Simulation summary

formula, space group, case, theory, remark, result
amorphous InGaZnO_x (In/Ga/Zn molar ratio 2/1/3), -, "O atom (bonded to 1 In, 1 Ga and 1 Zn; 3.33 Å from the defect) at interstitial H (charge -1; as H on metal; nearest metals In at 1.9 Å, In at 2.0 Å, In at 3.0 Å, Zn at 3.5 Å and Zn at 3.6 Å)", LAK on r2SCAN geometries, such values missed their lab check; a learned potential made the glass; usually not the lowest form at this charge; includes a lasting rearrangement of the glass, quadrupole coupling C_Q of ¹⁷O 3.18 MHz
wurtzite aluminum nitride, P6₃mc, "P-on-N substitution (PN), net spin 0 μB at charge +4 and 1 μB at charge +3", r²SCAN, it has rearranged away from the named sites; the same atoms are lower as another defect; an unsure charge correction; one vibration describes it poorly; one charge would lose its carrier to a band; such values missed their lab check, "effective phonon energy (charge +4, along the +4/+3 configuration coordinate) 45 meV; Huang Rhys factor (charge +3, from the geometry of charge +4) 68; effective phonon energy (charge +3, along the +4/+3 configuration coordinate) 37 meV; emission width at 0 K (electron capture at charge +4) 0.56 eV"
amorphous InZnO_x (In/Zn = 1/2), -, "O atom (bonded to 3 In and 1 Zn; to 2 In and 2 Zn without the defect; 2.03 Å from the defect) at an O vacancy (charge 0; the missing O was bonded to 1 In and 3 Zn; nearest metals Zn at 1.6 Å, In at 1.6 Å, Zn at 2.2 Å, Zn at 2.8 Å and In at 3.3 Å)", HSE06 on r2SCAN geometries, "such values missed their lab check; a learned potential made the glass; it may ionize in a larger cell; the sign means little, as η is near 1", quadrupole coupling C_Q of ¹⁷O 2.60 MHz
metal-ferroelectric-metal stack of (111)-oriented Pca2_1 Hf₀.₅Zr₀.₅O₂ and Pt(111) electrodes at zero bias, -, "6 cation planes thick, ordered alloy, fcc Pt strained to fit the film, abrupt single-domain model, polarization counted from cubic fluorite, with W in place of all the outermost cations and 1 O added for each outermost cation at its top interface, polarized toward the top interface, at the interface that the polarization points away from", r2SCAN+rVV10, not checked against measurements; an electrode reconstructed; the film became distorted at an interface, areal density of contacts from the film's Zr to the electrode's Pt 8.8 per nm²; shortest length of contacts from the film's Zr to the electrode's Pt 3.07 Å; mean length of contacts from the film's Zr to the electrode's Pt 3.32 Å
GaP (F-43m) with 6.25% of the Ga atoms replaced by Si (1.5×10²¹ cm⁻³), -, "periodic array of neutral dopants, at the undoped r2SCAN lattice, no spin-orbit coupling", LAK on r2SCAN geometries, not checked against measurements; the sampled k-points may miss some valleys, Fermi level above the conduction band edge 0.276 eV
amorphous Ga-Zn oxide (Ga:Zn = 1:2), -, "O atom (neighbours Zn at 1.94 Å (which has 5 O), Ga at 1.96 Å (3 O), Zn at 2.02 Å (4 O), Zn at 2.13 Å (4 O); 2.02 Å from the defect) at an O vacancy holding one H (charge -1; as H on metal; the missing O was bonded to 1 Ga and 2 Zn; nearest metals Zn at 1.3 Å, Zn at 2.0 Å, Ga at 2.7 Å, Ga at 3.2 Å and Ga at 3.4 Å)", HSE06 ΔSCF on r2SCAN geometries, "not checked against measurements; a learned potential made the glass; metals trap two of the electrons, and in HSE06 such forms are almost never as stable as charge +1; without the cell's charged background, about 0.2 eV higher per unit of positive charge", core-level O 1s binding-energy shift (relative to its element's mean in the defect-free film) -0.62 eV
bare Ru(0001), -, "ordered monolayer of the carboxylic acid C8H8O2 (R-COOH → RCOO* + ½ H2, R = benzyl), 3.17 molecules per nm², 1 per cell", optB88-vdW on rev-vdW-DF2 geometries, not checked against measurements; noisy by about 0.05 eV, work function of the uncoated surface 5.32 eV
4H-SiC (P63mc) with V on 1.56% of the Si sites (7.6×10²⁰ cm⁻³), -, "periodic array of neutral dopants, site beside 4 C (quasi-cubic), at the undoped r2SCAN lattice, a competing form, site symmetry 3m", r²SCAN, not checked against measurements, energy relative to the preferred form with site symmetry m 0.13 eV; mean nearest-neighbor distance of V 1.970 Å; shortest nearest-neighbor distance of V 1.964 Å; longest nearest-neighbor distance of V 1.987 Å; displacement of V from the lattice site 0.05 Å; magnetic moment per dopant 1 μB
(111) surface of platinum with 25% of its fcc hollows occupied by oxygen in a 2×2 superstructure, -, "surface Pt atom (bonded to H and 9 Pt; 1.1 Å below the adsorbate-free surface's top heavy atom) beside reacted pyridine (split into C5H4N (on O and Pt) and H (on Pt)), coverage 0.94 per nm²", PBEsol ΔSCF on r2SCAN+rVV10 geometries, "its lab check passed, but had no case like this; other products may be lower", "core-level Pt 4f7/2 binding energy (from the Fermi level, calibrated to one measured line) 71.54 eV; core-level Pt 4f7/2 binding-energy shift (relative to the substrate's own line) 0.48 eV"
"hydroxylated wurtzite ZnO(0001), with 5.6 bridging OH per nm²", -, "ordered monolayer of the aminosilane C22H49NSi (O-H* + R-SiMe2(NMe2) → O-SiMe2R* + HNMe2, R = octadecyl), 2.77 molecules per nm², 1 per cell", rev-vdW-DF2, the polar slab has an unscreened field, number of gauche bonds in the tails 0 per cell; mean number of bonds to the surface 1 per molecule; bond length from the molecule's Si to the surface's O 1.65 Å
amorphous InGaZnO4 with 6.9 OH per nm², -, "band of the O-H stretch of OH bonded to Ga and In (one mode per cell) at the reacting site before the step O-H* + O-HfCl3* → (O)2HfCl2* + HCl (earlier: HfCl4 binds at O-H and loses Cl as HCl), 1.2 nm² cell", GGA-PBEsol, "one small patch, and a learned potential made the glass", mean length of the stretching bonds 0.975 Å
amorphous In-Ga-Zn oxide (In:Ga:Zn = 1:1:4), -, "Zn atom (neighbours O at 1.92, 1.93, 1.97 and 1.99 Å; nearest metal Zn at 2.90 Å; 2.46 Å from the defect) at interstitial H (charge +1; as a hydroxyl; nearest metals Zn at 2.4 Å, Zn at 2.5 Å, Zn at 2.5 Å, Zn at 2.7 Å and In at 3.2 Å)", r2SCAN ΔSCF, "not checked against measurements; a learned potential made the glass; without the cell's charged background, about 0.2 eV higher per unit of positive charge", core-level Zn 2p binding-energy shift (relative to its element's mean in the defect-free film) 0.10 eV
reaction Al(CH₃)₂* + ZrBr₄* → Al(CH₃)₂Br* + ZrBr₃* on Al-terminated D023-ZrAl₃(110), -, -, optB88-vdW//rev-vdW-DF2, this method puts whole depositions too far uphill, reaction energy (each species adsorbed separately) 0.34 eV
ScAl, Pm-3m, "He migration by the interstitial mechanism, under 1 bar of He, as if the solution stayed dilute and no compound formed", r2SCAN+rVV10 + harmonic transition-state theory on rescaled r2SCAN geometries and vibrations, not checked against measurements, log10 of the permeability in atoms/(m s) (100 °C) -29.0; log10 of the permeability in atoms/(m s) (400 °C) -8.7; log10 of the permeability in atoms/(m s) (800 °C) 0.7
HCOOH* → COOH* + H* on Rh(211) precovered with 9.4 CO/nm², -, 1.07 nm² cell, r2SCAN+rVV10//rev-vdW-DF2, "the same calculation in rev-vdW-DF2 missed its lab check on clean surfaces' barriers; the barrier may be too high, as the path starts above the reactants' lowest state; any barrier to entering the layer is left out; the slab's lower magnetic state isn't used", energy of the transition state relative to the gas-phase reactant -0.05 eV
Al3Hf, I4/mmm, "free-standing 0.81 nm thick (101) film, D022 structure, 9 atomic layers, both faces Al-terminated and cut 0.90 Å above the next Al layer, 300 K, current along [010]", PBEsol + non-self-consistent spin-orbit coupling on rescaled r2SCAN geometries, not checked against measurements; partly reconstructed from the ideal cut, ballistic conductance per width (Fermi level shifted by -0.2 eV) 5.17 G₀/nm; ballistic conductance per width (Fermi level shifted by -0.1 eV) 4.01 G₀/nm; ballistic conductance per width (Fermi level shifted by +0.1 eV) 3.55 G₀/nm; ballistic conductance per width (Fermi level shifted by +0.2 eV) 3.93 G₀/nm
Ge dangling bond back-bonded to three Si atoms near the SiO₂/relaxed Si₀.₇₅Ge₀.₂₅(001) interface, -, "0.5 Å into the Si0.75Ge0.25 from interface 2, total charge 0, reaction: Ge• + H2 → Ge-H + H", r2SCAN+rVV10, one path at one site in one model; the same calculation in HSE06 missed its lab check, reaction energy from separated reactants to separated products 1.31 eV
"Ru(EtCp)2 adsorbed on fluorinated bixbyite In2O3(111), with 3.4 bridging F per nm²", -, "coverage 0.56 per nm², intact", r2SCAN+rVV10, -, deformation energy of the surface 0.11 eV; deformation energy of the adsorbate 0.08 eV; interaction energy of the deformed adsorbate and surface -1.58 eV; nonlocal dispersion term of the adsorption energy -0.71 eV
aqueous reaction in which F⁻ breaks the Ge-Ge bond of the Ge model cluster Ge(GeH₃)(OH)₂-GeH₃, -, "2 further explicit waters, etchant at 1 mol/L, associative path", ωB97M-V/C-PCM//B3LYP-D4, this method missed its lab check; the change with temperature is unreliable; ωB97M-V's barriers for Ge and SiGe are far above those from measured etch rates, "log10 of the Eyring rate per bond in s⁻¹ (80 °C, 1 mol/L of etchant) -1.8"
zirconium disulfide (ZrS₂), P-3m1, "1T polytype, in shear on (0001) along [2-1-10], other stresses relaxed", r2SCAN+rVV10, "the indices depend on the axes' setting, which may be turned 180° about c from the usual one", distance between the Zr-S neighbours that the load stretches most (at 0% shear strain) 2.566 Å; distance between the Zr-S neighbours that the load stretches most (at 1.4% shear strain) 2.566 Å; distance between the Zr-S neighbours that the load stretches most (at 3.5% shear strain) 2.566 Å; distance between the Zr-S neighbours that the load stretches most (at 5.2% shear strain) 2.566 Å; distance between the Zr-S neighbours that the load stretches most (at 6.1% shear strain) 2.566 Å; distance between the Zr-S neighbours that the load stretches most (at 7% shear strain) 2.566 Å
MgZn3Se4, P-43m, "Nb on Mg's site, an ordered alloy, with the pure elements as reservoirs", r2SCAN with HSE06 band edges, not checked against measurements, formation energy with Fermi level in mid gap 2.51 eV; most stable charge with Fermi level in mid gap 1 e
hydroxylated m-HfO₂(-111) with terminal and bridging OH coverages of 2.3 and 2.3 nm⁻², -, "Cl atom (bonded to Hf of the surface) of reacted WCl6 (split into Cl5W (on Hf and O) and Cl (on Hf)), coverage 0.76 per nm²", HSE06 ΔSCF on r2SCAN+rVV10 geometries, not checked against measurements; other products may be lower, core-level Cl 2p3/2 binding-energy shift (relative to Cl bonded to W in gaseous WCl6) -3.00 eV
clean (001) surface of GaAs in the c(4×4)β structure, -, "reaction In(CH3)3(g) → In(CH3)2* + CH3* (dissociative adsorption) at the two atoms of one dimer (bare As and bare As), the dimer is the middle one of its block, 1.28 nm² cell", RPBE//r2SCAN+rVV10, not checked against measurements, adsorption energy before reaction (negative if bound) 0.20 eV; reaction energy (from the separated reactants to the product) -0.13 eV
"unpassivated, adsorbate-free Si(001) surface, 2×1", -, "neutral S atom on Si's site, 2.36 nm² cell", r2SCAN+rVV10, "this method missed its lab check; includes a rearrangement of the surface; its electronic state is in doubt; the reference's carrier lies at the surface, so it depends on that one's depth", segregation energy from the ninth atomic layer to the third atomic layer (between the dimer rows) (negative if favourable) -0.22 eV